First-principles data

- Sc$_{5}$Fe$_{2}$Cu (space group Fmmm), point defect Ag$_{Cu}$, substitution level 1/4: r2SCAN+rVV10+SOC (remark: doubtful: it includes the strain energy of another functional's geometry) substitution energy -0.15 eV
- trirutile ZnTa$_{2}$O$_{6}$, (100) surface plane, 7.1 Å thick film: HSE06 hybrid DFT electron affinity 3.74 eV
- YPd2Sb (space group P63/mmc), (10-10) surface, 11.7 Å film: HSE03 work function 3.50 eV
- Sc$_{4}$Te$_{4}$Se (space group C2/m), point defect P$_{Te}$ (5-fold site), substitution level 1/12: r2SCAN meta-GGA density of states within about 0.4 eV of the Fermi level 0.436 states/eV per atom